Calculated properties

Compound	Space group	experiment	Method	Bulk elastic modulus [GPa]
wurtzite LiBr	#186	LiBr (NaCl structure, Fm-3m): bulk modulus 23.52 GPa (ultrasonic)	DFT-r2SCAN	21
trigonal YSc₂S₃	#164	-	DFT-r2SCAN	104
tetragonal MnAl₃	#139	-	DFT-r2SCAN	80
monoclinic MgTi₂Te₄	#12	-	DFT-r2SCAN	46
tetragonal Rb₂TiV₂O₈	#100	-	DFT-r2SCAN	40
orthorhombic ScPtSi	#62	-	DFT-r2SCAN	161
triclinic Bi₃TaO₇	#2	-	r2SCAN+rVV10	55
Sn2TeS	P21/m	-	r2SCAN+rVV10	29
monoclinic Na₃Co₂AlO₆	#12	-	r2SCAN+U	156
tetragonal La₂Te	#139	-	r2SCAN+rVV10	58
monoclinic CdGeO₃	#15	-	r2SCAN+rVV10	116
monoclinic Pb₃GeO₅	#4	-	r2SCAN+rVV10	39
cubic Rb₂AgCrCl₆	#225	-	DFT-r2SCAN	34
tetragonal NdRhGe₃	#107	-	DFT-r2SCAN	108
hexagonal TiCo₆Ge₆	#191	-	DFT-r2SCAN	191
CoSn(PO4)2	C2/m	-	r2SCAN+U	92